DFT results

cubic Mn2TiAl [No. 225] (double counting: fixed, bands: r2scan, kelvin: 600) was studied in r²SCAN+DMFT at 600 K with a fixed double counting, paramagnetic, where its DMFT gap in the paramagnetic phase equals 0.0 eV.
Zr3O7 [Pc] was studied in r²SCAN+rVV10, where its highest magnetic moment on any atom equals 0.55 μ_B, its magnetization equals 0.00 T and its energy advantage of parallel spin alignment over the best alternative arrangement equals -42 meV per magnetic atom.
Within r²SCAN+rVV10, monoclinic Mg5CBi2 [No. 12] is found to have a net magnetization of 0.00 μ_B/atom.
orthorhombic Mn2AlSi3B24 [No. 31] was studied in r2SCAN meta-GGA, where its density ρ equals 2.81 g/cm³, its signed distance to the hull of all other phases (positive above) equals 88 meV/atom and its cohesive energy per atom equals 5.77 eV per atom.
In the lab, PtO (P42/mmc) shows a formation enthalpy of -71.2 kJ/mol (298 K). orthorhombic PtO [No. 47] was studied in r2SCAN meta-GGA, where its formation enthalpy equals -0.37 eV per atom.
orthorhombic NbVO5 [No. 62] was studied in r2SCAN meta-GGA, where its ε_elec from r2SCAN equals 4.84.
Within r²SCAN+rVV10, the monoclinic In2Se2S (010) surface [No. 9] is found to have a surface energy σ of 0.50 J/m².
the hexagonal GdCo (10-10) surface [No. 194] was studied in r2SCAN meta-GGA, where its surface energy σ equals 1.20 J/m².
Within r2SCAN meta-GGA, the (710) surface of Na4Li5Cu5SiTe9 [C2221] (remark: perhaps lowered by a distortion) is found to have a surface energy σ of 0.29 J/m².
Within r2SCAN meta-GGA, Gd2Mg2O5 [P-3m1] is found to have a formation enthalpy of -3.31 eV per atom.
Within r2SCAN meta-GGA, hexagonal Ba5AuSb3 [No. 193] is found to have a formation enthalpy of -1.24 eV per atom.
Within r2SCAN meta-GGA, tetragonal Li3Be2(PO4)F4 [No. 82] is found to have a formation enthalpy of -2.98 eV per atom.
Within r²SCAN+U+rVV10, monoclinic Fe2O3·5H2O [No. 5] is found to have a net magnetization of 0.00 μ_B/atom.
Within r2SCAN meta-GGA, cubic Ti3MnFe2N [No. 216] is found to have a density ρ of 6.13 g/cm³, a signed distance to the hull of all other phases (positive above) of 19 meV/atom, a cohesive energy per atom of 5.18 eV per atom and a total density of states (TDOS) at EF of 0.55 per eV per atom.
Within r2SCAN meta-GGA, monoclinic GeTaO4 [No. 9] is found to have a density ρ of 7.50 g/cm³, a signed distance to the hull of all other phases (positive above) of 53 meV/atom and a cohesive energy per atom of 6.30 eV per atom.
orthorhombic Fe4S3 [No. 63] was studied in r²SCAN+rVV10, where its atomic volume equals 17.4 A^3/atom.
Within r2SCAN meta-GGA, triclinic BaGa2GeTe5 [No. 2] is found to have an atomic volume of 36.0 A^3/atom.
Ti15Mn8Co8Ga [F-43m] (double counting: fixed, bands: pbesol, kelvin: 600) was studied in PBEsol+DMFT at 600 K with a fixed double counting, paramagnetic, where its DMFT gap in the paramagnetic phase equals 0.0 eV, its DMFT mass enhancement equals 1.26, its Sommerfeld coefficient γ per formula unit from DMFT equals 18.9 mJ/(mol K²), its long-time local moment from DMFT equals 0.13 μ_B and its maximum root-mean-square z component of the instantaneous local moment in DMFT equals 1.81 μ_B.
Within HSE06 hybrid DFT, Au3GaO4 [P-1] is found to have a computed minimum vertical gap between the valence and conduction bands of 1.64 eV.
monoclinic Lu4FeSbO10 [No. 6] was studied in r²SCAN+U, where its density ρ equals 8.64 g/cm³ and its signed distance to the hull of all other phases (positive above) equals 28 meV/atom.
monoclinic RbCeHgO3 [No. 12] was studied in r2SCAN meta-GGA, where its atomic volume equals 22.4 A^3/atom.
Within r²SCAN+rVV10, monoclinic Sc2SiSe5 [No. 12] is found to have a formation enthalpy of -1.40 eV per atom.
monoclinic NbMn3Os2 [No. 12] was studied in r2SCAN meta-GGA, where its highest magnetic moment on any atom equals 3.62 μ_B, its magnetization equals 0.00 T, its magnitude of the spin polarisation of the Fermi-level density of states equals 0.00 % and its energy advantage of parallel spin alignment over the best alternative arrangement equals -175 meV per magnetic atom.
RuWO5 [P21] was studied in r²SCAN+rVV10, where its net magnetization equals 0.00 μ_B/atom.
Within HSEsol, hexagonal CsPaSe3 [No. 194] is found to have a computed minimum vertical gap between the valence and conduction bands of 1.43 eV, a density ρ of 5.59 g/cm³ and a signed distance to the hull of all other phases (positive above) of 30 meV/atom.
orthorhombic SrZr2VN5 [No. 36] was studied in r2SCAN meta-GGA, where its computed energy band gap equals 0.00 eV.
Within r2SCAN meta-GGA, orthorhombic CaHfO [No. 59] is found to have an atomic volume of 16.7 A^3/atom.
monoclinic NiWSiO6 [No. 4] was studied in r²SCAN+U, where its density ρ equals 5.92 g/cm³ and its signed distance to the hull of all other phases (positive above) equals 48 meV/atom.
Within r2SCAN meta-GGA, Ti8Ta18Mn [Im-3m] is found to have a formation enthalpy of 0.05 eV per atom.
orthorhombic Rh3SbTe5 [No. 31] was studied in r²SCAN+rVV10, where its formation enthalpy equals -0.47 eV per atom.
Within r2SCAN meta-GGA, triclinic V2W2Cl9 [No. 1] is found to have a highest magnetic moment on any atom of 2.43 μ_B and a magnetization of 0.00 T.
Within r2SCAN meta-GGA, the rhombohedral Mn4Co (10-14) surface [No. 166] is found to have an E_vac − EF of 3.75 eV.